At the HSE06 level, trigonal PtNbMoS6 (space group #156) (remark: doubtful: it includes the strain energy of another functional's geometry) shows a formation energy per atom of -0.7 eV atom⁻¹.
At the LDA level, C14H24N2NiO15P4 (space group C2/c) shows a max. atomic spin moment ms of 1.523 Bohr magnetons.
According to LAK, VNbO4 (space group P-421m) has a total magnetic moment per atom of 0.3 Bohr magnetons per atom.
At the LDA level, tetragonal Mo3Cr5 (space group #123) shows a formation energy per atom of 0.1 eV atom⁻¹.
At the r2SCAN+D3(BJ) level, trigonal Li2TeF6 (space group #162) (P-31m order with 33% unlike pairs) (remark: doubtful: it includes the strain energy of another functional's geometry) shows an energy relative to the P-31m ordering with 67% unlike pairs of 474.0 meV/atom.
At the BEEF-vdW level, orthorhombic BiMoN3 (space group #40) shows a calculated Eg (direct) of 1.195 eV.
According to r2SCAN+D3(BJ), triclinic C22H12N2O2S (space group #2) (at 0.5 GPa) (remark: doubtful: the cell isn't fully relaxed) has a lowest ω_opt(Γ) (< 0 if imaginary) of 37.27 cm-1.
According to r2SCAN, tetragonal Zr2GeSb3 (space group #115) has a N(E) within ~0.2 eV of EF of 0.327 states/eV per atom.
According to LDA, anti-ReO3 Cu3N (-0.8% biaxial strain in the (110) plane) has an E(ε) − E(0) of 1.077 meV/atom and an average of the two in-plane principal stresses (tension taken as positive) of -1.611 GPa.
According to SevenNet-l3i5 (machine-learned potential), rhombohedral Ru4CuAl3 (space group #166) has an elastic stiffness coefficient c44 of 68.34 GPa, a Poisson's ratio from the Hill-averaged bulk and shear moduli of 0.351, a longitudinal sound velocity vl (polycrystalline) of 5.978 km/s, a vt (polycrystal) of 2.860 km/s and a Debye temperature from elastic constants of 402.4 K.
At the HSE06 level, monoclinic CoNi3In2 (space group #8) shows a calculated bandgap energy of 0.0 eV.
At the PET-OMat-S (machine-learned potential) level, orthorhombic Hf3Nb (space group #63) shows a formation energy per atom of 0.1 eV atom⁻¹.